HSE06 hybrid DFT predicts that rhombohedral Ho₂S₃ [#167] (remark: 4f levels left out) has a calculated band gap of 3.43 eV. In the lab, Ho2S3 (monoclinic, P21/m) shows a band gap of 2.58 eV. r2SCAN meta-GGA predicts that sulvanite-type Cu₃VSe₄ has a density of 5.32 g/cm³, an energy above competing phases of -124 meV/atom and a cohesive energy of 3.89 eV/atom. r²SCANh gives tetragonal Zn₁₅Sn₈GeSi₈As₃₂ [#81] a density of 5.11 g/cm³ and an energy above competing phases of 39 meV/atom. HSEsol predicts that tetragonal TlAg₃Zn₈Al₄Te₁₆ [#115] has a calculated band gap of 0.13 eV. r²SCAN+rVV10 gives rhombohedral MgGe₄Te₂ [#166] a shear modulus of 27 GPa and a Young's modulus of 69 GPa. r²SCAN+rVV10 gives the (0001) surface of Nb2CSe2 [P3m1] a surface energy of 0.21 J/m2. r²SCAN+rVV10 gives ThCd3P2Se2 [R3m] a bulk modulus of 64 GPa. r2SCAN meta-GGA predicts that a (010)-oriented orthorhombic Mg₂AsN₃ surface [#36] has a surface energy of 1.51 J/m2.